Computed values

1. Ag₂Be₁₇S₁₈ (space group P4̄m2): HSE total magnetic moment per atom 0.00 μ_B/atom
2. Na₆MnO₄ (space group P6₃mc): HSE calculated energy gap 1.96 eV
3. ZnTe₂ (space group Pa3̄), temperature: 600, bands: hse06, carriers: electrons, doping: 19: perturbation theory (r²SCAN) clamped-ion permittivity ε∞ used for AMSET transport calculations 16.0
4. HfPd₈ (space group I4/mmm): the Boltzmann equation for a metal (r²SCAN, scaled by Ziman's formula, with PBEsol's spin-orbit correction) Ziman resistivity ρe-ph at T = 77 K (r²SCAN plus SOC correction, if any) 1.68 μΩ·cm
5. moissanite-6H (SiC): Boltzmann equation in r²SCAN coherence fraction κC/(κP + κC) at room temperature from r2SCAN BTE calculations 0.20 %, r2SCAN Boltzmann-transport lattice thermal conductivity anisotropy (highest/lowest direction) at room temperature 1.57, worst-direction phonon thermal conductivity kph at room temperature (Boltzmann transport, r2SCAN) 267.52 W/m-K, average relative linewidth ⟨Γ/ω⟩ at room temperature from the r2SCAN phonon Boltzmann equation 0.13 %, Tr(κL)/3 at room temperature from DFT (r2SCAN) and the Boltzmann transport equation 369.78 W/m-K [observed: thermal conductivity 4.9 W/(cm K) (6H, 298 K)]
6. rock-salt RaSe (space group Fm-3m): r²SCAN D_calc 6.31 g/cm³, decomposition energy (negative if stable) -321 meV/atom, cohesive energy per atom 4.24 eV per atom [observed: density 6.43 g/cm³]
7. V6IrSi (space group F4132), (331) surface: r²SCAN surface energy γ 3.14 J m-2
8. Pt₅Al₂O₄ (space group P3m1): r²SCAN ΔHf -1.54 eV per atom